At the r²SCAN+rVV10 level, amorphous SiO1.53N0.313 (remark: a learned potential made the glass; the cells have voids) shows a minimum thermal conductivity κ_min at 300 K from the Cahill model of 1.2 W/(m·K), a high-temperature minimum thermal conductivity (Cahill model) of 1.5 W/(m·K), a longitudinal speed of sound of 6.95 km s⁻¹ and a v_T of 4.07 km s⁻¹. At the r²SCAN+rVV10 level, amorphous Ge23Ga5Se72 (remark: a learned potential made the glass; its conductivities tend to be high) shows a minimum thermal conductivity κ_min at 300 K from the Cahill model of 0.25 W/(m·K), a high-temperature minimum thermal conductivity (Cahill model) of 0.25 W/(m·K), a longitudinal speed of sound of 2.12 km s⁻¹ and a v_T of 1.16 km s⁻¹. At the r²SCAN+rVV10 level, amorphous 83ZnO·8.8Ga2O3·8.2In2O3 (remark: a learned potential made the glass) shows a minimum thermal conductivity κ_min at 300 K from the Cahill model of 0.93 W/(m·K), a high-temperature minimum thermal conductivity (Cahill model) of 1.0 W/(m·K), a longitudinal speed of sound of 5.03 km s⁻¹ and a v_T of 2.48 km s⁻¹. At the r²SCAN+rVV10 level, amorphous 38.9ZrO2-29.2TiO2-23.8HfO2-8.1Y2O3 (mol%) (remark: a learned potential made the glass) shows a minimum thermal conductivity κ_min at 300 K from the Cahill model of 1.0 W/(m·K), a high-temperature minimum thermal conductivity (Cahill model) of 1.2 W/(m·K), a longitudinal speed of sound of 5.56 km s⁻¹ and a v_T of 2.89 km s⁻¹. According to r²SCAN+rVV10, amorphous 74.4SiO2-11.1P2O5-14.4ZrO2 (mol%) (remark: a learned potential made the glass) has a minimum thermal conductivity κ_min at 300 K from the Cahill model of 1.0 W/(m·K), a high-temperature minimum thermal conductivity (Cahill model) of 1.1 W/(m·K), a longitudinal speed of sound of 5.51 km s⁻¹ and a v_T of 3.21 km s⁻¹. At the r²SCAN+rVV10 level, amorphous 67.5SiO2-25La2O3-7.5TiO2 (mol%) (remark: a learned potential made the glass) shows a minimum thermal conductivity κ_min at 300 K from the Cahill model of 0.89 W/(m·K), a high-temperature minimum thermal conductivity (Cahill model) of 0.99 W/(m·K), a longitudinal speed of sound of 5.02 km s⁻¹ and a v_T of 2.64 km s⁻¹. At the r²SCAN+rVV10 level, amorphous 36.1La2O3-31.3HfO2-23.1ZrO2-9.5SiO2 (mol%) (remark: a learned potential made the glass) shows a minimum thermal conductivity κ_min at 300 K from the Cahill model of 0.78 W/(m·K), a high-temperature minimum thermal conductivity (Cahill model) of 0.85 W/(m·K), a longitudinal speed of sound of 4.61 km s⁻¹ and a v_T of 2.30 km s⁻¹. At the r²SCAN+rVV10 level, amorphous In20Ge14Se50S16 (remark: a learned potential made the glass; its conductivities tend to be high) shows a minimum thermal conductivity κ_min at 300 K from the Cahill model of 0.32 W/(m·K), a high-temperature minimum thermal conductivity (Cahill model) of 0.33 W/(m·K), a longitudinal speed of sound of 2.63 km s⁻¹ and a v_T of 1.45 km s⁻¹. According to r²SCAN+rVV10, amorphous 74ZnO-26SiO2 (mol%) (remark: a learned potential made the glass) has a minimum thermal conductivity κ_min at 300 K from the Cahill model of 0.97 W/(m·K), a high-temperature minimum thermal conductivity (Cahill model) of 1.1 W/(m·K), a longitudinal speed of sound of 5.19 km s⁻¹ and a v_T of 2.65 km s⁻¹. According to r²SCAN+rVV10, amorphous 89.5TiO2-5.3Sc2O3-5.3ZrO2 (mol%) (remark: a learned potential made the glass) has a minimum thermal conductivity κ_min at 300 K from the Cahill model of 1.2 W/(m·K), a high-temperature minimum thermal conductivity (Cahill model) of 1.4 W/(m·K), a longitudinal speed of sound of 6.49 km s⁻¹ and a v_T of 3.31 km s⁻¹. At the r²SCAN+rVV10 level, amorphous Al0.54Si0.46O0.709N0.681 (remark: a learned potential made the glass) shows a minimum thermal conductivity κ_min at 300 K from the Cahill model of 1.4 W/(m·K), a high-temperature minimum thermal conductivity (Cahill model) of 2.0 W/(m·K), a longitudinal speed of sound of 8.35 km s⁻¹ and a v_T of 4.81 km s⁻¹. According to r²SCAN+rVV10, amorphous Ge12Si8Te80 (remark: a learned potential made the glass; its conductivities tend to be high) has a minimum thermal conductivity κ_min at 300 K from the Cahill model of 0.23 W/(m·K), a high-temperature minimum thermal conductivity (Cahill model) of 0.24 W/(m·K), a longitudinal speed of sound of 2.21 km s⁻¹ and a v_T of 1.19 km s⁻¹. At the r²SCAN+rVV10 level, amorphous As42Se58 (remark: a learned potential made the glass; its conductivities tend to be high) shows a minimum thermal conductivity κ_min at 300 K from the Cahill model of 0.26 W/(m·K), a high-temperature minimum thermal conductivity (Cahill model) of 0.27 W/(m·K), a longitudinal speed of sound of 2.19 km s⁻¹ and a v_T of 1.15 km s⁻¹. At the r²SCAN+rVV10 level, amorphous La80Mg12Sr8 oxynitride with 6% N (remark: a learned potential made the glass) shows a minimum thermal conductivity κ_min at 300 K from the Cahill model of 0.68 W/(m·K), a high-temperature minimum thermal conductivity (Cahill model) of 0.73 W/(m·K), a longitudinal speed of sound of 4.32 km s⁻¹ and a v_T of 2.20 km s⁻¹. According to r²SCAN+rVV10, amorphous Ta54Mg37Hf9 oxide (remark: a learned potential made the glass) has a minimum thermal conductivity κ_min at 300 K from the Cahill model of 0.89 W/(m·K), a high-temperature minimum thermal conductivity (Cahill model) of 0.97 W/(m·K), a longitudinal speed of sound of 4.52 km s⁻¹ and a v_T of 2.46 km s⁻¹. According to r²SCAN+rVV10, amorphous Si78C22 (density 2.515 g/cm³) (remark: a learned potential made the glass) has a minimum thermal conductivity κ_min at 300 K from the Cahill model of 1.2 W/(m·K), a high-temperature minimum thermal conductivity (Cahill model) of 1.6 W/(m·K), a longitudinal speed of sound of 8.24 km s⁻¹ and a v_T of 5.00 km s⁻¹. According to r²SCAN+rVV10, amorphous 96.4HfO2-3.6Al2O3 (mol%) (remark: a learned potential made the glass) has a minimum thermal conductivity κ_min at 300 K from the Cahill model of 0.95 W/(m·K), a high-temperature minimum thermal conductivity (Cahill model) of 1.1 W/(m·K), a longitudinal speed of sound of 4.96 km s⁻¹ and a v_T of 2.53 km s⁻¹. At the r²SCAN+rVV10 level, amorphous Ge26Se40Te34 (remark: a learned potential made the glass; its conductivities tend to be high) shows a minimum thermal conductivity κ_min at 300 K from the Cahill model of 0.25 W/(m·K), a high-temperature minimum thermal conductivity (Cahill model) of 0.25 W/(m·K), a longitudinal speed of sound of 2.19 km s⁻¹ and a v_T of 1.19 km s⁻¹. According to r²SCAN+rVV10, amorphous Ge38As7Se55 (remark: a learned potential made the glass; its conductivities tend to be high) has a minimum thermal conductivity κ_min at 300 K from the Cahill model of 0.32 W/(m·K), a high-temperature minimum thermal conductivity (Cahill model) of 0.32 W/(m·K), a longitudinal speed of sound of 2.57 km s⁻¹ and a v_T of 1.39 km s⁻¹. According to r²SCAN+rVV10, amorphous Si56Al44 oxide (remark: a learned potential made the glass) has a minimum thermal conductivity κ_min at 300 K from the Cahill model of 1.2 W/(m·K), a high-temperature minimum thermal conductivity (Cahill model) of 1.4 W/(m·K), a longitudinal speed of sound of 6.37 km s⁻¹ and a v_T of 3.70 km s⁻¹. At the r²SCAN+rVV10 level, amorphous 84.3HfO2-8.1Y2O3-7.6ZrO2 (mol%) (remark: a learned potential made the glass) shows a minimum thermal conductivity κ_min at 300 K from the Cahill model of 0.89 W/(m·K), a high-temperature minimum thermal conductivity (Cahill model) of 0.98 W/(m·K), a longitudinal speed of sound of 4.74 km s⁻¹ and a v_T of 2.47 km s⁻¹. At the r²SCAN+rVV10 level, amorphous 92HfO2·8SiO2 (remark: a learned potential made the glass) shows a minimum thermal conductivity κ_min at 300 K from the Cahill model of 0.92 W/(m·K), a high-temperature minimum thermal conductivity (Cahill model) of 1.0 W/(m·K), a longitudinal speed of sound of 4.81 km s⁻¹ and a v_T of 2.50 km s⁻¹. At the r²SCAN+rVV10 level, amorphous 63.2HfO2-33.2ZrO2-3.6Y2O3 (mol%) (remark: a learned potential made the glass) shows a minimum thermal conductivity κ_min at 300 K from the Cahill model of 0.98 W/(m·K), a high-temperature minimum thermal conductivity (Cahill model) of 1.1 W/(m·K), a longitudinal speed of sound of 5.29 km s⁻¹ and a v_T of 2.67 km s⁻¹. According to r²SCAN+rVV10, amorphous Ge35As30S35 (remark: a learned potential made the glass; its conductivities tend to be high) has a minimum thermal conductivity κ_min at 300 K from the Cahill model of 0.44 W/(m·K), a high-temperature minimum thermal conductivity (Cahill model) of 0.45 W/(m·K), a longitudinal speed of sound of 3.26 km s⁻¹ and a v_T of 1.81 km s⁻¹.